Computed values

* 4H(b)-TaSe2, Re dopant on a Ta site (Re_{Ta}) (site 2 of 2), 1-in-12 replacement: r2SCAN+D3(BJ) unit cell dimension a 3.446 Å, c-axis lattice parameter 25.25 Å, average of the 6 shortest interatomic distances from the doping site 2.538 Å, relative change in mean atomic volume -0.880 %
* CdInSbTe [R3m], Bi substituting for Sb, 1 in 7: r2SCAN+D3(BJ)-ATM+SOC (remark: doubtful: it includes the strain energy of another functional's geometry) ΔE_sub 0.43 eV
* CdLu, (110)-oriented film, roughly 13 angstroms thick: HISS+SOC calculated bandgap 0.00 eV
* CdZn7O8 [Pmm2], neutral Zn vacancy (site 4 of 4), 32-atom cell, from the pure elements: r2SCAN+D3(BJ)-ATM ΔEf 6.21 eV